## YZrF7 (space group P21)
HSE06 hybrid DFT results
computed E_gap: 8.42 eV

## K2SnO2 (space group P212121)
r2SCAN shifted to the HSE06 gap results
refractive index in the long-wavelength limit: 1.90
optical dielectric constant: 3.60
refractive index at 589 nm: 2.00
long-wavelength Δn: 0.072
birefringence (λ = 589 nm): 0.117
V-number: 10

## L12 ZrRh3 (space group Pm-3m)
r2SCAN meta-GGA results
real part of the dielectric function at 633 nm: -10
absorptive part ε_2 of the complex permittivity for 633 nm light: 21

## Ti5AuZn6 (space group Immm)
r2SCAN meta-GGA results
average QTAIM atomic volume of Ti: 12.1 Å^3
average QTAIM atomic volume of Au: 22.1 Å^3
average QTAIM atomic volume of Zn: 17.0 Å^3